Calculated properties

According to r2SCAN, gugiaite (Ca2BeSi2O7) has a dω_max/dP of 4.3 cm-1/GPa, a γi of the highest-frequency mode of 0.50, a smallest Gruneisen parameter of phonon modes at 50 cm-1 and above of 0.19 and a bulk modulus (K) of 118 GPa.